Simulation summary

Pm-3m RuAl(100) on F-43m ScPdSb(100) | r2SCAN+rVV10 | shortest interfacial contact distance: 2.54 angstrom | interface dipole Δ: 0.359 eV
I4/m Ba2CaWO6(001) with a Fm-3m Ag(100) overlayer | r2SCAN+rVV10 | shortest interfacial contact distance: 2.54 angstrom | interface dipole Δ: 1.37 eV
Pm-3m YAg(100) on I4mm BaSrTi2O6(110) [perovskite (100)] | r2SCAN+rVV10 | shortest interfacial contact distance: 2.33 angstrom | interface dipole Δ: -0.509 eV
F-43m GaN(110) with a Pbcn V2C(010) overlayer | r2SCAN+rVV10 | shortest interfacial contact distance: 1.97 angstrom
Pnna SnWO4(010) with an I4/mmm ZrH2(112) overlayer | r2SCAN+rVV10 | shortest interfacial contact distance: 1.97 angstrom | interface dipole Δ: -0.569 eV
P6222 CrSi2(10-10) with a P-6m2 MoC(10-10) overlayer | r2SCAN+rVV10 | shortest interfacial contact distance: 1.87 angstrom
R-3c AlF3(11-20) with a Fm-3m VN(100) overlayer | r2SCAN+rVV10 | shortest interfacial contact distance: 1.94 angstrom | interface dipole Δ: -2.42 eV
P21/c Bi2O3(010) with a R-3m Sb(0001) overlayer | r2SCAN+rVV10 | shortest interfacial contact distance: 2.10 angstrom | interface dipole Δ: 1.08 eV
Pnna BiTaO4(010) with a P42/n Zr3Si(110) overlayer | r2SCAN+rVV10 | shortest interfacial contact distance: 1.92 angstrom | interface dipole Δ: 0.842 eV
P4/nmm LaSF(001) with a P-3m1 PdTe2(0001) overlayer | r2SCAN+rVV10 | shortest interfacial contact distance: 3.35 angstrom | interface dipole Δ: -0.0193 eV
Pm-3m Ca3SnO(110) with a P6/mmm NbB2(10-11) overlayer | r2SCAN+rVV10 | shortest interfacial contact distance: 2.59 angstrom | interface dipole Δ: 2.08 eV
C2/m CuAl(001) on Fm-3m Ar(110) | r2SCAN+rVV10 | shortest interfacial contact distance: 3.49 angstrom | interface dipole Δ: 0.279 eV